VSi2 (space group P6222, No. 180), suspended 1.17 nm diameter [2-1-10]-oriented nanowire, longitudinal transport at 300 K, one 39-atom V13Si26 unit per period by PBEsol on rescaled r2SCAN geometries (remark: not checked against measurements; partly reconstructed from the ideal cut) => Sharvin conductance at a Fermi-level offset of -0.2 eV 4.29 G₀, Sharvin conductance at a Fermi-level offset of -0.1 eV 4.16 G₀, Sharvin conductance at a Fermi-level offset of +0.1 eV 3.02 G₀, Sharvin conductance at a Fermi-level offset of +0.2 eV 3.38 G₀
the reaction SiH2Cl2* → SiHCl2* + H* on Ru/Si-terminated CsCl-type RuSi(110) precovered with 2.1 tmm per nm², 0.97 nm² cell, tmm: trimethylenemethane by harmonic transition-state theory on optB88-vdW//rev-vdW-DF2 (remark: the same calculation in rev-vdW-DF2 missed its lab check on clean surfaces' barriers; the surface itself rearranges; the layer rearranges into a higher form than its reference, and a lower one may exist; an adsorbed state may be short-lived; it may split as it lands) => base-10 logarithm of the forward reaction rate constant in s⁻¹ at 200 °C 11.1, base-10 logarithm of the forward reaction rate constant in s⁻¹ at 300 °C 11.5, base-10 logarithm of the forward reaction rate constant in s⁻¹ at 400 °C 11.8
Ta substitutionals on Ti sites at the (131) TB in C54 TiSi2, 1.37 solutes/nm², a < b < c setting by LAK + Landauer transport (remark: the same calculation in r2SCAN missed its lab check on pure metals' clean boundaries; the solute hardly binds there; the solute's site lies off the boundary plane; may not be converged) => change in specific resistance relative to the clean grain boundary 0.040 fΩ m², Sharvin-corrected specific resistance 1.95 fΩ m², ⟨R⟩, average electron reflection probability 55.0 %, ballistic Landauer conductance per unit area 0.2825 ×10¹⁵ S/m²
low-density a-InGaZnO4 (5.24 g/cm³) with interstitial O by HSE06 (relaxed in HSE06) (remark: a learned potential made the glass; not checked against measurements, and a related check on crystals missed) => σ of ε(0/-1) over sites 0.29 eV, SD over sites of the (0/-1) CTL above the VBM 0.28 eV
one F atom on free-standing graphene with a 55-77 Stone-Wales defect by transition-state theory on HSE06-D3(BJ) on r2SCAN+rVV10 geometries (remark: not checked against measurements; bonds of the sheet break open; the atom probably desorbs more easily than it passes; rough, by a factor of ten or more; no tunnelling) => base-10 logarithm of the through-sheet barrier-crossing rate in s⁻¹ (from the landing position, 25 °C) -84.2, base-10 logarithm of the through-sheet barrier-crossing rate in s⁻¹ (from the landing position, 400 °C) -30.4
model of the nitrided SiO2–4H-SiC(11-20) interface, Si atom (bonded to 1 H at 1.75 Å and 4 C at 1.90 to 1.96 Å; bonded to the added H; 5.2 Å into the 4H-SiC from the interface) at interstitial H (charge -1; 3.8 Å into the 4H-SiC from the interface) in a stack by HSE06 ΔSCF (remark: atoms' shifts narrowly missed their lab check; one small model of the interface; the frozen core made Si's shifts 12% too large in test molecules) => Si 2p core-level shift (CLS) referenced to the average binding energy inside the 4H-SiC with the defect absent -0.58 eV
Al(CH3CH(CH2)CH3)2(dmap) adsorbed on Al/Cu-terminated η2-CuAl(001) (axes b < c < a), dmap: 1-dimethylamino-2-propoxide by detailed balance with unit sticking on r2SCAN+rVV10//rev-vdW-DF2 (remark: the same calculation in rev-vdW-DF2 missed its lab check on binding energies) => common logarithm of the desorption rate coefficient k_des in s⁻¹ at 200 °C -6.5, common logarithm of the desorption rate coefficient k_des in s⁻¹ at 300 °C -2.0, common logarithm of the desorption rate coefficient k_des in s⁻¹ at 400 °C 1.2
amorphous InGaZnO_x (In/Ga/Zn molar ratio 3/2/1), In atom (bonded to 5 O; to 6 O without the defect; 2.39 Å from the defect) at an O vacancy with one H 2.3 Å away (charge -1; as H on metal; the missing O was bonded to 2 In and 2 Ga; the metals nearest to the vacant site are In at 1.8 Å, Ga at 2.2 Å, In at 2.4 Å, Ga at 2.4 Å and In at 2.8 Å) by LAK on r2SCAN geometries (remark: such values missed their lab check, which had only other elements; a learned potential made the glass; metals trap two of the electrons, and in HSE06 such forms are almost never as stable as charge +1) => QCC C_Q for In-115 156 MHz
NiSi (space group Pnma, No. 62), randomly distributed Sb_Si substitutional defects, concentration 6% on the silicon sublattice, 3.1 per 100 sites overall by r2SCAN on PBEsol geometries => approximate Ni share of the projected DOS at the Fermi level 80 %, approximate Si share of the projected DOS at the Fermi level 18 %, approximate Sb share of the projected DOS at the Fermi level 2 %
hydroxylated m-HfO2(-111) slab with 2.3 singly coordinated and 2.3 bridge-bonded OH groups per nm² of surface, surface Hf atom (bonded to 6 O, and to O of the adsorbate; 1.6 Å below the adsorbate-free surface's top heavy atom) beside the adsorbed product of the step O-AlMeCl* + H2O → O-AlCl(OH)* + CH4 (earlier: AlMe2Cl monomer binds at O-H and loses Me as CH4), θ = 0.76 nm⁻² by PBEsol ΔSCF on r2SCAN+rVV10 geometries (remark: its lab check passed, but had no case like this; the product may have lower forms; less sure for a transition metal in a compound) => Hf 4f7/2 BE shift from the substrate signal 0.21 eV
amorphous In-Zn oxide (In:Zn = 2:1), O atom (bonded to 3 In and 1 Zn; 3.99 Å from the defect) at an O vacancy holding two H (charge +2; as one H on metal and a hydroxyl; the missing O was bonded to 2 In and 2 Zn; nearest metals Zn at 2.2 Å, In at 2.2 Å, Zn at 2.3 Å, In at 2.6 Å and In at 2.9 Å) by HSE06 on r2SCAN geometries (remark: such values missed their lab check; a learned potential made the glass; includes a lasting rearrangement of the glass) => ¹⁷O C_Q -0.88 MHz
shorted capacitor of wurtzite Al0.67Sc0.33N (0001) on Al(111) and under Ru(0001), 8 cation planes thick, ordered alloy with zigzag chains of the rarer cation, fcc Al and hcp Ru strained to fit the film, abrupt single-domain model, polarized toward the top interface by r2SCAN+rVV10 (remark: not checked against measurements; an electrode reconstructed) => out-of-plane polarization P_z of the film's central structure, evaluated at zero field with the nonpolar layered hexagonal phase as the reference 111.1 μC/cm², electric flux density D at mid-thickness of the film 113.3 μC/cm², out-of-plane strain at the film center relative to bulk with the same in-plane lattice parameters 0.5 %
h-BN (space group P63/mmc, No. 194), C_B–C_N pair, at the measured lattice, charge +1, spin 1/2, about C2v symmetry, nucleus: N with 3 B at 1.43 to 1.46 Å, 2.57 Å from the atom with the most spin, mean of 2 alike by r2SCAN on HSE06 geometries => ¹⁴N quadrupole coupling constant e²qQ/h -0.25 MHz, Voronoi spin population of the atom 0.030 electrons
initially clean Nb(110) after adsorption of 3.3 F atoms per nm², cell area 0.92 nm² by r2SCAN+rVV10 => number of broken back bonds per cell 0
[Mo(C6H5O7)(H2O)3](aq), octahedral, quartet, ligand bound by 1 alcohol O and 2 carboxyl O, protonated at carboxyl O; ligand, in any protonation state: citrate by B3LYP-D4/C-PCM with no outer waters => O–H bond length for the most positively charged H 0.972 Å, zero-point vibrational energy 503.7 kJ/mol, CN(Mo) 6
reaction Si3H8* → SiH3SiH2* + SiH3* on Ni-terminated δ-Ni2Si(100) (axes b < a < c) precovered with 5.7 CO per nm², A = 1.05 nm² by optB88-vdW//rev-vdW-DF2 (remark: not checked against measurements; the layer rearranges into a higher form than its reference, and a lower one may exist; it may split as it lands) => reaction energy with each species adsorbed separately -1.20 eV
pristine monoclinic ZrO2(-111), surface O atom (bonded to 2 Zr, and to Si of the adsorbate; 0.1 Å above the adsorbate-free surface's top heavy atom) beside reacted SiBr4 (split into Br3Si (on O and Zr) and Br (on Zr)), θ = 0.75 nm⁻² by r2SCAN+rVV10 (remark: other products may be lower) => shortest O–Zr bond 2.23 Å, maximum bond distance r_max(O–Zr) 2.29 Å, O–Si(ads) bond length 1.59 Å
CH3CH2OH adsorbed on N(CH3)2-precovered Mo(110) with 4.5 N(CH3)2 per nm², A = 1.12 nm² by rev-vdW-DF2 (remark: the layer rearranges into a higher form than its reference, and a lower one may exist) => max. C-H bond length (adsorbate) 1.11 Å, r(C–C) within the adsorbate 1.51 Å, C–O bond distance in the adsorbate 1.43 Å, O–H bond distance in the adsorbate 0.99 Å
combined attack of HF and H3O⁺ on a Si(OH)3-OSi(OH)2F cluster representing SiO2 with Si–O bond rupture in aqueous medium, associative reaction path, 1 M etchant as a preformed complex, 3 added explicit waters by PBE0-D3(BJ)/SMD//B3LYP-D4 (remark: this method missed its lab check; a lower path may exist) => Δ‡G at 25 °C (greatest increase from the reactants or any preceding local minimum) 60.0 kJ/mol, lg(k/s⁻¹) per bond from Eyring theory at 25 °C and c(preassociated etchant) = 1 mol/L 2.3
amorphous InGaZnO_x (In/Ga/Zn molar ratio 1/1/4), In atom (bonded to 5 O; 3.97 Å from the defect) at an O vacancy holding one H (charge -1; as H on metal; the missing O was bonded to 1 Ga and 2 Zn; nearest metals Ga at 1.6 Å, Zn at 1.7 Å, Zn at 2.3 Å, Zn at 3.1 Å and Zn at 3.2 Å) by r2SCAN meta-GGA (remark: such values missed their lab check, which had only other elements; a learned potential made the glass; metals trap two of the electrons, and in HSE06 such forms are almost never as stable as charge +1; the sign means little, as η is near 1) => QCC C_Q for In-115 -181 MHz, EFG asymmetry parameter η 0.93
fluorinated α-Al2O3(0001), with 10.2 F per nm², reaction AlCl* + 2 F* → Al vacancy + AlF2Cl(g) at a top Al atom (originally bonded to 3 F and 3 O), in a rebuilt form of the surface, 1.37 nm² cell by HSE06-D3(BJ)//r2SCAN+rVV10 (remark: not checked against measurements; the surface has many rebuilt forms, and lower ones may exist) => energy change on desorption of the etch product 4.85 eV
amorphous In-Zn oxide (In:Zn = 1:5), In atom (neighbours O at 2.13, 2.15, 2.17, 2.23, 2.32 and 2.36 Å; nearest metal Zn at 3.15 Å; 5.19 Å from the defect) at an O vacancy with one H 2.7 Å away (charge 0; as H on metal; the missing O was bonded to 1 In and 2 Zn; the metals nearest to the vacant site are In at 1.7 Å, Zn at 2.2 Å, Zn at 2.5 Å, Zn at 2.6 Å and Zn at 3.1 Å) by LAK on r2SCAN geometries (remark: not checked against measurements; a learned potential made the glass; the isotropic part lacks core polarization; this form is never the stable one in HSE06) => Fermi contact term for ¹¹⁵In -17.0 MHz, ¹¹⁵In hyperfine interaction along the principal axis of weakest coupling -15.5 MHz, second-strongest principal hyperfine coupling to the indium-115 nucleus -17.7 MHz, principal value of A(¹¹⁵In) with the largest magnitude -17.8 MHz
a shorted capacitor of wurtzite Zn0.67Mg0.33O (0001) between Ta-ended TaC(111) electrodes, 8 cation planes thick, ordered alloy with zigzag chains of the rarer cation, rock-salt TaC strained to fit the film, single domain, planes counted from the interface that the polarization points away from by r2SCAN+rVV10 (remark: not checked against measurements; an interface reacted) => N(E_F) in cation plane 7 0.0043 per eV per cation, N(E_F) in cation plane 8 0.015 per eV per cation
Ce_Mg-doped MgZnO2 (Pmc21) at 12.5% site fraction, 2.6×10²¹ Ce/cm³, chemically ordered alloy, periodic neutral impurities, r2SCAN lattice of the undoped host, spin-orbit coupling neglected by r2SCAN meta-GGA (remark: not checked against measurements; one dopant per cell can't show mixed charge states) => number of free electrons donated by each dopant atom 1
amorphous InGaZnO_x (In/Ga/Zn molar ratio 2/2/1), In atom (bonded to 5 O; 2.98 Å from the defect) at interstitial H (charge +1; as a hydroxyl; nearest metals In at 2.7 Å, Zn at 2.9 Å, In at 3.0 Å, Zn at 3.0 Å and In at 3.0 Å) by LAK on r2SCAN geometries (remark: such values missed their lab check, which had only other elements; a learned potential made the glass; includes a lasting rearrangement of the glass) => QCC C_Q for In-115 384 MHz
a Si dangling bond (backed by two Si and one Ge) near the interface of HfO2/SiO2 on Si0.5Ge0.5(001) strained to Si, 0.5 Å into the Si0.5Ge0.5 from interface 1, the upper (001) face of Si0.5Ge0.5 against SiO2, total charge 0, reaction: Si-H → bare Si + H in a nearby bond by r2SCAN + transition-state theory with a kT/h prefactor (remark: one path at one site in one model; the products have a lower arrangement; the same calculation in HSE06 missed its lab check) => base-10 logarithm of the reverse rate constant (s⁻¹) including zero-point energy at 125 °C 5.8, base-10 logarithm of the reverse rate constant (s⁻¹) including zero-point energy at 400 °C 9.0
zinc-blende GaAs (space group F-43m), Sn on Ga's site next to a vacancy of Ga, charge -1, spin 1/2, about C1 symmetry, nucleus: As with 3 Ga at 2.45 to 2.46 Å, with the most spin by HSE06 hybrid DFT (remark: probably depends on the cell's size; sensitive to the k-mesh; the isotropic part lacks core polarization; in a test radical the isotropic part was over 25% off the all-electron value) => ⁷⁵As isotropic hyperfine coupling constant a_iso 399 MHz, ⁷⁵As dipolar hyperfine coupling A_dip (A∥ = A_iso + 2A_dip) 156 MHz
As on Ga's site near the interface of pseudomorphic In0.5Ga0.5As on InP(001), 2.3 Å into the In0.5Ga0.5As from interface 1, at a site bonded to 4 As, Fermi level at the VBM of In0.5Ga0.5As, against grey As and α-Ga by HISS (remark: one site in one model; a hybrid's energy for a metal is a doubtful reference; not checked against measurements) => defect formation energy E_f for q = +2 1.56 eV, defect formation energy E_f for q = +1 1.87 eV, defect formation energy E_f for q = 0 2.51 eV
amorphous In-Ga-Zn oxide (In:Ga:Zn = 2:3:1), Ga atom (bonded to 4 O at 1.80 to 1.85 Å), defect-free, quenched sample 4 by r2SCAN with semicore states (remark: such values missed their lab check; a learned potential made the glass) => ⁷¹Ga C_Q -10.9 MHz
ordered GeSe0.75S0.25 (space group P-1, No. 2), point defect Nb_Ge, chemically ordered alloy, 2i lattice site, coordination shell of 1 S and 2 Se with mean radius 2.53 Å by HSE06 hybrid DFT => nearest-neighbor Nb-S distance (charge state +2) 2.38 Å, displacement of Nb from the lattice site in charge state +2 0.48 Å, nearest-neighbor Nb-S distance (charge state +1) 2.50 Å, displacement of Nb from the lattice site in charge state +1 0.53 Å, nearest-neighbor Nb-S distance (charge state 0) 2.53 Å, displacement of Nb from the lattice site in charge state 0 0.75 Å
(101) surface of α-cristobalite SiO2 with a single-silanol density of 4.9 nm⁻², O atom (in C10H10LaO3; bonded to O and C; one of 2 alike) of the adsorbed product of the step O-La(C5H5)2* + O3 → O-La(C5H5)(C5H5O3)* (earlier: LaCp3 binds at O-H and loses Cp as CpH), θ = 0.61 nm⁻² by r2SCAN on r2SCAN+rVV10 geometries (remark: the product may have lower forms; less sure, as electrons probably drifted into a level that the hole pulls down) => final-state Bader charge of O, including the core-hole charge -0.28 e, change in adsorbate Bader electron population from the ground state to the core-hole state (overestimates electron transfer) 0.09
MoO2I* dissociation to MoO2* and I* on Mo/Si-terminated t-MoSi2(110) by harmonic transition-state theory on RPBE//rev-vdW-DF2 (remark: the saddle has no imaginary mode on a rigid slab) => base-10 logarithm of the forward reaction rate constant in s⁻¹ at 200 °C 7.2, base-10 logarithm of the forward reaction rate constant in s⁻¹ at 300 °C 8.1, base-10 logarithm of the forward reaction rate constant in s⁻¹ at 400 °C 8.8, log10 of the reverse rate constant in s⁻¹ at 300 °C, per site at unit coverages 8.9